Compound  Symmetry  Method  Result  measured
kieserite (MgSO4·H2O)  -  r²SCAN shifted to the HSE06 gap  refractive index (589 nm, 43° from c) 1.54; refractive index nb at 589 nm 1.55; n(589 nm) at 17° from the a axis 1.60  refractive index = 1.523 (monoclinic, single value listed)
AlZrSc2N  P4/mmm  DFT (r2SCAN)  NN Sc–N separation 2.19 angstrom; NN Zr–N separation 2.23 angstrom; NN Zr–Al separation 3.10 angstrom  -
Ti8NiCu3S16  R3m  DFT (r2SCAN)  V/N 17.6 Å³ per atom  -
Bi2Au2Pd3  C2/m  DFT (r2SCAN)  interband contribution to ε2 at 0.5 eV 39; interband contribution to ε2 at 0.75 eV 37; interband contribution to ε2 at 1 eV 35; interband contribution to ε2 at 1.25 eV 34; interband contribution to ε2 at 1.5 eV 30; interband contribution to ε2 at 2 eV 22  -
La6RhAl2  P-62m  DFT (r2SCAN)  orbital-resolved DOS at EF for La 5d (eV⁻¹ per La atom) 1.24; orbital-resolved DOS at EF for La 4f (eV⁻¹ per La atom) 0.13; orbital-resolved DOS at EF for Rh 4d (eV⁻¹ per Rh atom) 0.24; orbital-resolved DOS at EF for Al 3p (eV⁻¹ per Al atom) 0.59  -
HfMgY2O6  R3  r²SCAN shifted to the HSE06 gap  static refractive index n(0) 1.92; optical permittivity ε_opt 3.71; 589 nm refractive index 1.95; long-wavelength Δn 0.043; Δn at 589 nm 0.046; νd 47  -
SrRbSb  Pnma  r²SCAN+rVV10 shifted to the HSE06 gap  static refractive index n(0) 2.52; optical permittivity ε_opt 6.33; 589 nm refractive index 3.06; long-wavelength Δn 0.028; Δn at 589 nm 0.139; E_onset (direct absorption, α = 1/μm) 2.20 eV  -
BiInZr  I4/mmm  r²SCAN+rVV10  ρλ product along the least favorable axis 68.0 ×10⁻¹⁶ Ω m²  -
ReCdO4I  C2/m  DFT (r2SCAN)  electric field gradient Vzz at I -37.5 ×10²¹ V/m²; asymmetry parameter η of the I EFG tensor 0.38; abs(CQ) for I 625 MHz; position of the highest-frequency peak in the iodine NQR spectrum 182 MHz  -
AlCu2Y2  P4/mbm  DFT (r2SCAN)  average Bader volume of Y 16.1 Å^3; average Bader volume of Cu 21.9 Å^3; average Bader volume of Al 24.7 Å^3  -
Re3Ge7  Cmcm  DFT (r2SCAN)  formation energy 0.03 eV per atom  -
Ca2TlNaF8  Pmmm  DFT (r2SCAN)  electric field gradient Vzz at Ca 1.35 ×10²¹ V/m²; asymmetry parameter η of the Ca EFG tensor 0.70; abs(CQ) for Ca 1.34 MHz; position of the highest-frequency peak in the calcium NQR spectrum 0.271 MHz  -